RPBE//rev-vdW-DF2 run on CH3F* → CH3* + F* on the Si-terminated Mo5Si3(110) surface (remark: not checked against measurements) finished: ΔE_rxn (species adsorbed separately) = -1.70 eV
HISS run on an O vacancy with added 2 H near the interface of orthorhombic Hf0.5Zr0.5O2(100) on amorphous Al2O3, 0.7 Å into the amorphous Al2O3 from interface 1 (remark: one site in one model; the same calculation in HSE06 missed its lab check) finished: defect charge transition energy (+2/0) above the valence band edge of orthorhombic Hf0.5Zr0.5O2 = 4.49 eV
G0W0@ωB97X-D3(BJ)//ωB97X-D3(BJ) run on gaseous BCl3(py), name: trichloro(pyridine)boron finished: ionisation energy of occupied level 1, counted from the highest, degenerate levels grouped = 10.2 eV, ionisation energy of occupied level 2, counted from the highest, degenerate levels grouped = 10.6 eV, ionisation energy of occupied level 3, counted from the highest, degenerate levels grouped = 11.0 eV, ionisation energy of occupied level 4, counted from the highest, degenerate levels grouped = 11.3 eV, ionisation energy of occupied level 5, counted from the highest, degenerate levels grouped = 11.3 eV, ionisation energy of occupied level 6, counted from the highest, degenerate levels grouped = 12.1 eV
PBEsol on HSE06 geometries run on orthorhombic HfO2 (Pca21), Al_Hf-Al_Hf, charge -1, spin 1/2, about C1 symmetry, nucleus: Hf with 7 O at 2.05 to 2.31 Å, 3.56 Å from the atom with the most spin (remark: this charge is never the stable one; the electron may be partly the host's own) finished: Voronoi spin population of the atom = 0.002 electrons
DFT-r2SCAN run on Pd2Si (P-62m), C trapped at a vacancy of Pd, the lowest of the inequivalent Pd sites, C next to 2 Si and 2 Pd finished: q_Bader(C) = -1.59 e, volume of the C atom's Bader basin = 12.9 Å³
HSE06 ΔSCF on r²SCAN+rVV10 geometries run on (0001) surface of β-Si3N4 with OH and NH coverages of 6.0 and 6.0 nm⁻², surface O atom (bonded to Si, and to Ta of the adsorbate; accepting an H bond from N; level with the adsorbate-free surface's top heavy atom) beside intact adsorbed TaCl5, at a coverage of 0.67/nm² (remark: its lab check passed, but had no case like this; the surface is metastable, as it has a lower form; a bond of the surface opens) finished: O 1s BE (vs. E_vac of the adsorbate-free surface, one-point calibration to experiment) = 536.62 eV
DFT-r2SCAN run on amorphous indium zinc oxide with an atomic In:Zn ratio of 1:5, O atom (bonded to 4 Zn; 2.87 Å from the defect) at an O vacancy holding one H (charge +1; as H on metal; the missing O was bonded to 2 In and 2 Zn; nearest metals Zn at 2.0 Å, Zn at 2.0 Å, In at 2.2 Å, In at 2.9 Å and Zn at 3.2 Å) (remark: not checked against measurements; a learned potential made the glass; without the cell's charged background, about 0.2 eV higher per unit of positive charge; with the core hole its sign may differ) finished: O 1s XPS binding energy shift (initial-state approximation) referenced to the mean of all O sites in the defect-free film = 0.09 eV, initial-state O 1s core-level binding energy shift relative to the same atom in the defect-free structure = 0.00 eV
rev-vdW-DF2 run on the reaction CH2NH2* → CHNH2* + H* on Al-terminated Ni2Al3(10-11) finished: carbon-hydrogen distance in the activated complex (bond being broken) = 1.97 angstrom, magnitude of the TS imaginary frequency with the slab atoms held fixed = 364 cm-1, net Bader charge of the adsorbate at the transition state = -0.89 e, zero-point energy contribution to the forward activation barrier = -0.19 eV